DFT results

* a-InGaZnO₄ (cooling rate 3 K/ps), Ga atom (bonded to 4 O; 2.60 Å from the defect) at interstitial H (charge +1; as a hydroxyl; nearest metals Zn at 2.6 Å, Ga at 2.6 Å, Zn at 2.7 Å, In at 2.8 Å and In at 3.2 Å): r2SCAN meta-GGA (remark: such values missed their lab check; a learned potential made the glass; includes a lasting rearrangement of the glass) quadrupole interaction constant C_Q of the ⁷¹Ga nucleus 13.3 MHz, quadrupolar asymmetry 0.46